DFT results

dolomite CaMg(CO3)2 (space group R-3) (element: C) was studied in an NMR calculation (GIPAW in r2SCAN-L), where its ¹³C CSA span Ω equals 67.6 ppm.
trigonal CoC6N6H3 (space group P-31m) was studied in an NMR calculation (GIPAW in r2SCAN-L), where its ¹³C CSA span Ω equals 357.9 ppm.